| compound | symmetry | case | theory | remark | result |
|---|---|---|---|---|---|
| monoclinic ZrO2 | P21/c | substitutional In impurity at the Zr site, charge +1, spin 1, about C1 symmetry, nucleus: O with 2 Zr at 2.17 to 2.32 Å and 1 In at 2.21 Å, with the most spin | HSE06 | a lower, rearranged state exists | ¹⁷O HFC principal value A_ii (lowest in magnitude) 37.3 MHz; intermediate-magnitude principal value of the ¹⁷O hyperfine tensor 40.6 MHz; ¹⁷O A-tensor eigenvalue of largest magnitude -148 MHz; core-polarisation term of the isotropic ¹⁷O HFCC 54.3 MHz |
| α-quartz SiO2 | P3221 | substitutional Ge impurity at the Si site neighboring a vacancy on the O sublattice, net spin 0 μB at charge +2 and 1 μB at charge +1 | r2SCAN | one charge is never the lowest (negative U); an unsure charge correction; such energies were too low in their lab check | vertical photoluminescence energy for electron capture at charge +2 2.27 eV; vertical optical transition energy for hole ionization at q = +2 4.34 eV |
| rutile TiO2 | P42/mnm | substitutional vanadium impurity at the Ti site, charge 0, spin 1/2, about C2v symmetry, nucleus: O with 3 Ti at 1.91 to 2.02 Å, 4.62 Å from the atom with the most spin, mean of 4 alike | r2SCAN on HSE06 geometries | its structure isn't quite that of the measured centre | ¹⁷O nuclear quadrupole coupling e²Qq/h 1.31 MHz; spin-up minus spin-down electron count in the atom's Voronoi cell 0.000 electrons |
| H/InN(0001) | - | reaction Zn(C2H5)2(g) + H* → ZnC2H5* + C2H6(g) (exchange with a surface group; the molecule's C atom bonds to the surface group's H atom, and the rest of the molecule stays on the surface) at a surface In atom, H on three top atoms in four, 1.30 nm² cell | r2SCAN+rVV10 | - | ΔZPE_ads before reaction 0.02 eV; zero-point correction to ΔE_rxn, from the separated reactants to the separated products 0.13 eV |
| amorphous oxide of Ga and Zn in the atomic ratio 2:1 | - | Ga atom (bonded to 5 O at 1.84 to 2.30 Å), defect-free, quenched sample 8 | HSE06 on r2SCAN geometries | such values missed their lab check; a learned potential made the glass | quadrupole interaction constant C_Q of the ⁷¹Ga nucleus -15.2 MHz |
| amorphous oxide of Ga and Zn in the atomic ratio 1:5 | - | O atom (neighbours Zn at 1.95 Å (which has 4 O), Zn at 1.96 Å (4 O), Zn at 2.00 Å (4 O), Ga at 2.11 Å (5 O)), defect-free, quenched sample 3 | r2SCAN ΔSCF | not checked against measurements; a learned potential made the glass | oxygen 1s core-level binding energy minus its mean value in the film without defects 0.16 eV |
| rutile SnO2 | P42/mnm | substitutional Ru impurity at the Sn site, charge +1, spin 3/2, about D2h symmetry, nucleus: Sn with 6 O at 2.06 to 2.13 Å, 3.74 Å from the atom with the most spin, mean of 4 alike | DD-PBE0 on HSE06 geometries | the isotropic part lacks core polarization | isotropic ¹¹⁹Sn hyperfine coupling constant A_iso -9.40 MHz; anisotropic ¹¹⁹Sn hyperfine coupling constant b (A∥ = a + 2b) -1.30 MHz |
| clean (-111) face of HfO2 in the monoclinic phase | - | surface Hf atom (bonded to 6 O, and to O of the adsorbate; 1.3 Å below the adsorbate-free surface's top heavy atom) beside intact adsorbed CF3COOH, coverage 0.76 per nm² | PBEsol ΔSCF on r2SCAN+rVV10 geometries | its lab check passed, but had no case like this; its calibration, in a metal, may not carry over; at best metastable, as a reacted form is lower; a bond of the surface opens; less sure for a transition metal in a compound | BE(Hf 4f7/2) relative to E_vac of the surface prior to adsorption (single-line experimental calibration) 21.37 eV |
| a-Al3O3N | - | one triplet O2 molecule | PBE0-D3(BJ) on r2SCAN+rVV10 geometries | not checked against measurements; a learned potential made the glass; the search can miss sites where the gas takes an electron or reacts; for the intact gas, which may also react with the glass; may be too low, as a cell with no path isn't counted; in some cells the gas reacts beyond the saddle, or the gas is partly an ion, which semilocal DFT favours, or some of the gas's spin passes to the glass, or another electronic state may be lower, or the barrier is only a lower bound for its path, or a lower path may be missing | median migration energy E_m of 4 model cells (deepest site to the peak of the lowest-barrier path across the glass) 3.37 eV |
| atomic hydrogen incorporated interstitially just below the Al-terminated (110) facet of Al3Ti | - | the most weakly bound atom of an adsorbed layer of 10.0 H atoms/nm² (7 per cell), with the others left on the surface, most stable site 2.15 to 5 Å deep | BEEF-vdW on rescaled rev-vdW-DF2 geometries | the same calculation in rev-vdW-DF2 missed its lab check on pure metals | energy relative to the H adatom 0.41 eV |
| interstitial O near the interface of Si2N2O on Si(001) | - | 4.4 Å into the amorphous Si2N2O from interface 1, bonded to 2 Si at charge 0, bonded to 3 Si at charge -2 | HSE06 | one site in one model; this method missed its lab check | isotropic N-14 hyperfine coupling constant of the atom with the largest spin density, charge state -1 33.8 MHz |
| amorphous oxide of In and Ga in the atomic ratio 1:2 | - | In atom (with a share of the trapped electrons; neighbours O at 2.19, 2.20, 2.23, 2.27 and 2.29 Å; nearest metal In at 2.83 Å; 2.08 Å from the defect) at an O vacancy holding one H (charge -1; as H on metal; the missing O was bonded to 2 In and 2 Ga; nearest metals In at 1.8 Å, Ga at 2.0 Å, In at 2.1 Å, Ga at 2.5 Å and Ga at 3.7 Å) | HSE06 ΔSCF on r2SCAN geometries | not checked against measurements; a learned potential made the glass; metals trap two of the electrons, and in HSE06 such forms are almost never as stable as charge +1; without the cell's charged background, about 0.2 eV higher per unit of positive charge | indium 3d core-level binding energy minus its mean value in the film without defects -0.68 eV |
| ordered Mg0.125Zn0.875Se | F-43m | substitutional W impurity at the Zn site, an ordered alloy, on the 4b site with 4 Se neighbours at a mean 2.47 Å, with the pure elements as reservoirs | HSE06 | a hybrid suits this metal reservoir poorly; not checked against measurements | formation energy with the Fermi level at midgap 4.23 eV; lowest-formation-energy charge state at midgap 2 e; E_form at the VBM (q = +2) 1.73 eV; E_form at the VBM (q = +1) 3.00 eV; E_form at the VBM (q = 0) 4.88 eV |
| the aqueous cleavage of the Si-O bond of SiH2(GeH3)-OH (a cluster model of SiGe) by water | - | 3 further explicit waters, in pure water, associative path | r2SCAN-D4/SMD//B3LYP-D4 | this method missed its lab check; in ωB97M-V/SMD it lies below a neighboring minimum, so is no barrier from that side | ΔG‡(TS1) relative to separated reactants (Si–O formation + 2 H transfers, 25 °C) 76.7 kJ/mol; ΔG‡ of TS2 (Si–O scission with 2 H transfers, 25 °C) measured from the separated reactants 76.3 kJ/mol |
| single-layer SnS-type PbGeS2 with upper Ge/S and lower Pb/S atoms | - | relaxed from a polar start | LDA | not checked against measurements | valence band edge referenced to the upper vacuum level -5.244 eV; conduction band edge with respect to the vacuum level above the slab -4.029 eV |
| V_O near the amorphous-Al2O3/SnO(001) interface | - | 3.8 Å into the amorphous Al2O3 from interface 2, at a site bonded to 3 Al | HSE06+D3(BJ) | one site in one model; a nearby site is lower; a lower state of another sort isn't counted; not converged with the cell's size; a lower structure may be missing; this method missed its lab check | effective correlation energy U (negative for negative-U behavior), charge state +1 0.71 eV |